Crystal, System, Theory, Remark, Result
gaseous Co(NMe2), name: (dimethylamido)cobalt, ωB97M-V//ωB97X-D3(BJ), "a ground state's spin is unsure; spin-contaminated; not a one-electron transition, so may not be a spectrum's first strong band", change in cation energy upon geometry optimization from the neutral structure -0.02 eV
the gas-phase dissociation SnBrI → SnBr + I, -, PBE0-D3(BJ)//ωB97X-D3(BJ), not checked against measurements, BDE(0 K) 2.73 eV